β-Ga$_2$O$_3$, nitrogen-on-oxygen substitution paired with a zinc-on-gallium substitution, defect charge 0, 3-fold O site (O–Ga 1.84–1.94 Å) and 4-fold Ga site (Ga–O 1.84–1.87 Å) by r2SCAN meta-GGA (remark: such values missed their lab check) → initial-state O 1s binding-energy shift from the perfect crystal (one atom 3.7 Å from the defect's centre, the lower in value of 2 sorts there) -0.07 eV, initial-state O 1s binding-energy shift from the perfect crystal (one atom 3.7 Å from the defect's centre, the higher in value of 2 sorts there) 0.07 eV, initial-state O 1s binding-energy shift from the perfect crystal (one atom 3.8 Å from the defect's centre) -0.09 eV, initial-state O 1s binding-energy shift from the perfect crystal (one atom 4.8 Å from the defect's centre) 0.24 eV
monoclinic O$_2$Zr, chromium-on-zirconium substitution, net charge +2 e by r2SCAN meta-GGA (remark: such values missed their lab check; metastable, as the same atoms form a lower defect; the ground state's spin is unsure) → initial-state O 1s binding-energy shift from the perfect crystal (one atom 1.7 Å from the defect's centre, the 3rd highest in value of 3 sorts there) 1.78 eV, initial-state O 1s binding-energy shift from the perfect crystal (one atom 1.7 Å from the defect's centre, the 2nd highest in value of 3 sorts there) 2.10 eV, initial-state O 1s binding-energy shift from the perfect crystal (one atom 1.7 Å from the defect's centre, the highest in value of 3 sorts there) 2.60 eV, initial-state O 1s binding-energy shift from the perfect crystal (one atom 1.9 Å from the defect's centre) 1.08 eV, initial-state O 1s binding-energy shift from the perfect crystal (one atom 2.0 Å from the defect's centre) 0.79 eV, initial-state O 1s binding-energy shift from the perfect crystal (one atom 2.3 Å from the defect's centre) 0.15 eV
cubic Y2O3 in Ia-3, F on O's site next to Si on Y's site, charge 0, on the Y site with 6 O at 2.25 to 2.33 Å by r2SCAN meta-GGA (remark: such values missed their lab check) → initial-state O 1s binding-energy shift from the perfect crystal (one atom 3.8 Å from the defect's centre, the higher in value of 2 sorts there) 0.14 eV, initial-state O 1s binding-energy shift from the perfect crystal (one atom 4.1 Å from the defect's centre) 0.08 eV
monoclinic HfO$_2$ in P2$_1$/c, No. 14, scandium-on-hafnium substitution paired with the hydrogen interstitial, net charge 0 e by r2SCAN meta-GGA (remark: such values missed their lab check) → initial-state O 1s binding-energy shift from the perfect crystal (one atom 1.3 Å from the defect's centre) 1.26 eV, initial-state O 1s binding-energy shift from the perfect crystal (one atom 1.6 Å from the defect's centre) -0.14 eV, initial-state O 1s binding-energy shift from the perfect crystal (one atom 2.2 Å from the defect's centre) -0.19 eV, initial-state O 1s binding-energy shift from the perfect crystal (one atom 2.5 Å from the defect's centre) -0.22 eV, initial-state O 1s binding-energy shift from the perfect crystal (one atom 2.8 Å from the defect's centre) -0.14 eV, initial-state O 1s binding-energy shift from the perfect crystal (one atom 2.9 Å from the defect's centre) -0.11 eV
hexagonal La$_2$O$_3$ in P$\bar{3}$m1, No. 164, fluorine-on-oxygen substitution paired with a germanium-on-lanthanum substitution, net charge 0, at the O lattice position having 4 La atoms 2.37 to 2.45 Å away by r2SCAN meta-GGA (remark: such values missed their lab check) → initial-state O 1s binding-energy shift from the perfect crystal (mean over 2 atoms 2.5 Å from the defect's centre) 0.53 eV, initial-state O 1s binding-energy shift from the perfect crystal (mean over 2 atoms 3.0 Å from the defect's centre) -0.26 eV, initial-state O 1s binding-energy shift from the perfect crystal (one atom 3.3 Å from the defect's centre) -0.27 eV, initial-state O 1s binding-energy shift from the perfect crystal (one atom 3.6 Å from the defect's centre) 0.58 eV, initial-state O 1s binding-energy shift from the perfect crystal (mean over 2 atoms 3.9 Å from the defect's centre) 0.03 eV, initial-state O 1s binding-energy shift from the perfect crystal (one atom 4.0 Å from the defect's centre, the lower in value of 2 sorts there) -0.01 eV
c-In$_2$O$_3$, aluminum-on-indium substitution paired with a molybdenum-on-indium substitution, charge state +3, on the In site with 6 O neighbors at 2.18 Å and the In site with 6 O neighbors at 2.13–2.23 Å by r2SCAN meta-GGA (remark: such values missed their lab check) → initial-state O 1s binding-energy shift from the perfect crystal (one atom 1.0 Å from the defect's centre) 2.17 eV, initial-state O 1s binding-energy shift from the perfect crystal (one atom 2.3 Å from the defect's centre) 0.83 eV, initial-state O 1s binding-energy shift from the perfect crystal (one atom 2.4 Å from the defect's centre) 2.18 eV, initial-state O 1s binding-energy shift from the perfect crystal (one atom 2.5 Å from the defect's centre, the lower in value of 2 sorts there) 0.73 eV, initial-state O 1s binding-energy shift from the perfect crystal (one atom 2.5 Å from the defect's centre, the higher in value of 2 sorts there) 2.10 eV, initial-state O 1s binding-energy shift from the perfect crystal (one atom 2.7 Å from the defect's centre) 0.83 eV